When LaOH (space group F-43m) is calculated with r2SCAN+rVV10, the heat of formation is -2.43 eV atom⁻¹.
When the (100) facet of calcium platinum phosphide (CaPt3P) (space group I4mm) (8.0 Å thick film) is calculated with HSEsol+SOC, the calculated electronic band gap is 0.00 eV. In experiments on bulk CaPt3P (antiperovskite-based tetragonal, P4/nmm), the band gap is 0 eV (a metal, no gap).